formula	space group	system	theory	result
CaFH₃K₂	Immm, No. 71	(001) plane strained biaxially by +1%	PBEsol	min. optical phonon freq. at Γ (imag. as negative) 62.36 cm-1
L12 FePd₃	-	at 7.5 GPa	MACE-MPA-0 (machine-learned potential)	min. optical phonon freq. at Γ (imag. as negative) 144.6 cm-1
In₃Pd₂	P3̄m1, No. 164	+2.4% [0001] uniaxial strain, lateral dimensions fixed	HSE06	min. optical phonon freq. at Γ (imag. as negative) 85.96 cm-1
ordered Si₁.₅Ge₀.₅C₃	Cm, No. 8	(100) plane strained biaxially by +0.75%	r2SCAN	min. optical phonon freq. at Γ (imag. as negative) 168.6 cm-1
CGe₇	Amm2, No. 38	(001) plane strained biaxially by +0.8%	PET-MAD-S 1.6 (machine-learned potential)	min. optical phonon freq. at Γ (imag. as negative) 64.25 cm-1
Ba2AlNbO6	Fm-3m	-	PBEsol	min. optical phonon freq. at Γ (imag. as negative) 134.2 cm-1; direction-averaged optical dielectric constant 4.947; n∞ (orientational average) 2.224; birefringence Δn (ne − no) 0.000
AuCaF₅	P1̄, No. 2	-	SevenNet-l3i5 (machine-learned potential)	min. optical phonon freq. at Γ (imag. as negative) 53.02 cm-1
N₂TiY	R3̄m, No. 166	lattice fixed to that of YHfN₂	PBEsol	min. optical phonon freq. at Γ (imag. as negative) 123.7 cm-1